Simulation summary

| compound | case | functional | remark | result |
|---|---|---|---|---|
| C interstitial near the interface of SiO<sub>2</sub> on the (0001) and (000-1) faces of 4H-SiC, model 3 | 4H-SiC (000-1) C-face/SiO<sub>2</sub>, interface 2, 5.4 Å into the 4H-SiC, charge +2 bonded to 1 C and 2 Si, charge -2 bonded to 4 Si | DFT-HSE06 | one site in one model; this method missed its lab check | isotropic C-13 hyperfine coupling of the atom with the most spin (charge state +1) 29.7 MHz |
| SiCl<sub>2</sub>(a) → SiCl(a) + Cl(a) on the Rh(100) facet | - | RPBE//rev-vdW-DF2 | not checked against measurements | reaction energy (each species adsorbed separately) -1.23 eV |
| (101)-oriented alpha-cristobalite SiO<sub>2</sub> with a silanol number of 4.9 OH/nm2 (all single silanols) | reaction Zr-O-H* + LaCp3 → Zr-O-La(C5H5)2* + CpH (next cycle's ligand exchange; following O-H* + ZrCl4 → O-ZrCl3* + HCl and then O-ZrCl3* + H2O → O-ZrCl2(OH)* + HCl and then O-ZrCl2(OH)* + H2O → O-ZrCl(OH)2* + HCl and then O-ZrCl(OH)2* + H2O → O-Zr(OH)3* + HCl; the grafted Zr is bonded to one O and one OH of the surface), 1.63 nm² surface cell | rev-vdW-DF2//r2SCAN+rVV10 | not checked against measurements | adsorption energy before reaction (negative if bound) -1.32 eV; reaction energy (from the separated reactants to the separated products) -0.53 eV; reaction energy (from the separated reactants to the separated products, at the best site found) -0.83 eV; reaction energy (from the separated reactants to the adsorbed products, before desorption) -1.32 eV; desorption energy of the gaseous product 0.79 eV |
| amorphous In-Zn oxide (In:Zn = 1:2) | O atom (bonded to 2 In and 2 Zn; 3.20 Å from the defect) at interstitial H (charge -1; as a hydroxyl; nearest metals In at 2.4 Å, Zn at 2.5 Å, Zn at 2.5 Å, In at 2.6 Å and Zn at 3.4 Å) | LAK on r2SCAN geometries | such values missed their lab check; a learned potential made the glass; it may ionize in a larger cell; metals trap two of the electrons, and in HSE06 such forms are almost never as stable as charge +1 | quadrupole coupling C_Q of ¹⁷O -2.40 MHz |